{"compound": "Bi1 Hf2 Ir2 Sb1", "space_group": "P-4m2, no. 115", "method": "HSE06", "remark": "without LO-TO splitting", "maximum zone-center phonon frequency (no LO-TO splitting) [cm-1]": 195}
{"compound": "In1 Na1 Se2", "space_group": "R-3m, no. 166", "method": "PBEsol", "remark": "without LO-TO splitting", "maximum zone-center phonon frequency (no LO-TO splitting) [cm-1]": 201}